Simulation summary

Compound; Space group; Case; Theory; Remark; Result
Si2H6 adsorbed on Si-terminated tetragonal MoSi2(112) precovered with 16.9 F per nm²; -; 1.24 nm² cell; r2SCAN+rVV10//rev-vdW-DF2; "the same calculation in rev-vdW-DF2 missed its lab check on clean surfaces; the surface itself rearranges; the layer has a lower arrangement that the search missed; may include a further rebuilding of the surface"; "E_ads (negative if bound) -0.32 eV; adsorption energy difference from the bare surface (positive if weaker) 0.06 eV"
(0001) surface of β-Si₃N₄ with 6.0 F/nm² and 6.0 NH/nm²; -; Zr atom (bonded to 4 Cl, and to F of the surface) of intact adsorbed ZrCl4, surface coverage 0.67 nm⁻²; r2SCAN ΔSCF on r2SCAN+rVV10 geometries; "its lab check passed, but had no case like this; its calibration, in a metal, may not carry over; less sure, as electrons probably drifted into a level that the hole pulls down; less sure for a transition metal in a compound"; Zr 3d5/2 binding energy (referenced to the vacuum level of the adsorbate-free surface, calibrated to one measured line) 188.24 eV
hydroxylated α-Al2O3(0001), with 15.3 bridging OH per nm²; -; "band of the skeletal bend at C bonded to O and Ru (mixed with the skeletal bend at Ru bonded to six C and O; the highest in wavenumber of 3 such; one mode per cell) at the reacting site after the step Ru(dmbd)(CO)3 → Ru(dmbd)(CO)2* + CO (dmbd = 2,3-dimethylbutadiene), 1.4 nm² cell"; r2SCAN+rVV10; "not checked against measurements; the product may have lower forms"; IR intensity per cell from the dynamic dipole normal to the surface 5.9 km/mol
MgZnO₂ (Pmc2₁) with 6.25% Zr substitution for Mg (1.3×10²¹ cm⁻³); -; ordered alloy supercell, periodic charge-neutral doping, pristine r2SCAN lattice constants, SOC not included; LAK on r2SCAN geometries; the same calculation in HSE06 missed its lab check; "optical mass for E ∥ a in the rigid-band model of the undoped crystal at matched electron density 0.587 m0; m*_opt along b (rigid-band model of the undoped host at the same electron density) 0.606 m0; c-axis optical effective mass of the undoped host at the same electron density in the rigid-band approximation 0.596 m0"
grain boundary diffusion of O along the Σ5 (210)[001] symmetric tilt grain boundary in fcc Au; -; -; DFT-r2SCAN; this method missed its lab check; "energy penalty for substitutional occupancy by O relative to its most stable state there 0.12 eV; energy difference between interstitial O and the most stable state of O there 0.00 eV"
vapor-phase conversion of PtCl₂(CO)₂ into PtHBrCl₂(CO)₂ via HBr oxidative addition; -; -; PW6B95-D3(BJ)//ωB97X-D3(BJ); the same calculation in ωB97M-V missed its lab check on transition metals' reaction enthalpies; ΔrH(298 K) 95.4 kJ/mol
Ta; Im-3m; Re on Ta's site at the ⟨100⟩ edge dislocation, Burgers vector ⟨100⟩, line along ⟨011⟩, glide plane (011), one defect per 9.3 Å of line; DFT-PBEsol; -; "shortest interatomic distance to Re in the bulk crystal 2.78 angstrom; Lowdin charge of Re, bulk 0.18 e"
atomic Ru adsorbed on Al/Ru-terminated RuAl(110); -; -; rev-vdW-DF2; this method missed its lab check; formation energy relative to Ru(s) 1.53 eV
OsAl; Pm-3m; free-standing 0.78 nm thick (111) film, 9 atomic layers, both faces Al-terminated; PBEsol on rescaled r2SCAN geometries; this method missed its lab check on elements' work functions; workfunction ϕ 4.78 eV
amorphous WO₃ network; -; one H2 molecule, at the bottleneck in one periodic cell, closest contact 3.09 Å between H of the gas and O of the glass, opening centred 3.45 Å from the nearest atom of the undisturbed structure; PBE0-D3(BJ) on r2SCAN+rVV10 geometries; "not checked against measurements; a learned potential made the glass; its cells are open ones, with large voids; the top is approximate, as no saddle converged"; "percolation barrier for permeation through the glass, measured from the free gas -0.07 eV; overall diffusion barrier along the optimal minimum-energy path (MEP) through the glass, referenced to the lowest-energy site 0.13 eV"
an extra S atom in amorphous Ti35Si22N43; -; in one cell, at the highest saddle of the easiest endless path, with nearby atoms Ti 2.26, Ti 2.28, Ti 2.33, Ti 2.33, N 2.38, Ti 2.38 Å away; DFT-r2SCAN; a learned potential made the glass; "partial charge on sulfur from Bader analysis -1.08 e; approximate partial volume of S 14.6 Å3; ΔM on S incorporation -2.04 μB; largest shift in a host atom's position (one nitrogen atom) 0.86 angstrom"
HCl-covered Ge(110):H (one H atop each top-layer Ge atom, 4.4 adsorbed HCl per nm²); -; simulation cell with a 1.36 nm² cross-section parallel to the surface; r2SCAN+rVV10; "a rebuilt layer, which a real surface needn't reach; this method missed its lab check on level shifts"; "valence-band maximum (VBM) of the upper half-slab on the absolute vacuum scale -6.10 eV; E_LUMO − E_vac for the upper half of the slab -4.23 eV"